| crystal | symmetry | case | functional | remark | result |
|---|---|---|---|---|---|
| MnBi2Te4 | R-3m | free-standing 2D crystal, 2 layers | r2SCAN+rVV10 | not the ground state | largest spin moment on one atom 4.423 μB |
| InPb4Te5 | I4/mmm | (100) surface, 6.8 Å film | PBEsol | - | mean distance to the nearest neighbour 3.015 Å; distance between the film's outermost nuclei 4.487 Å; shortest distance between two atoms 2.925 Å |
| cubic SrF2 | - | (111) surface, 16.9 Å film | rSCAN | - | electron affinity 1.08 eV |
| Al2GaPAs2 | P1 | - | PBE+D3 | doubtful | mean electron effective mass 0.33 m_e |